Computed values

## amorphous oxide of In and Ga in the atomic ratio 1:2, O atom (bonded to 2 In and 1 Ga at 1.81 to 2.06 Å), sample 2, generated by quenching, no defect introduced
r2SCAN with semicore states results
remark: such values missed their lab check; a learned potential made the glass
quadrupole coupling C_Q of ¹⁷O: 5.20 MHz

## a-InGaZnO4, O atom (bonded to 3 In; to 2 In and 1 Zn without the defect; 2.23 Å from the defect) at an O vacancy holding one H (charge +1; as H on metal; the missing O was bonded to 3 In; nearest metals In at 2.0 Å, In at 2.1 Å, In at 2.3 Å, Zn at 3.1 Å and In at 3.1 Å)
LAK on r2SCAN geometries results
remark: such values missed their lab check; a learned potential made the glass
quadrupole coupling C_Q of ¹⁷O: 5.02 MHz

## amorphous In-Ga-Zn-O (In:Ga:Zn = 3:1:2), O atom (bonded to 3 In; 2.47 Å from the defect) at interstitial H (charge -1; as a hydroxyl; nearest metals Ga at 2.3 Å, In at 2.7 Å, In at 2.7 Å, Zn at 3.1 Å and In at 3.2 Å)
LAK on r2SCAN geometries results
remark: such values missed their lab check; a learned potential made the glass; metals trap two of the electrons, and in HSE06 such forms are almost never as stable as charge +1; includes a lasting rearrangement of the glass
quadrupole coupling C_Q of ¹⁷O: 4.82 MHz

## amorphous In-Ga-Zn-O (In:Ga:Zn = 3:1:1), O atom (bonded to 1 In and 2 Ga; 3.03 Å from the defect) at interstitial H (charge +1; as a hydroxyl; nearest metals In at 2.6 Å, In at 2.6 Å, In at 3.0 Å, Ga at 3.2 Å and In at 3.8 Å)
HSE06 on r2SCAN geometries results
remark: such values missed their lab check; a learned potential made the glass
quadrupole coupling C_Q of ¹⁷O: 5.08 MHz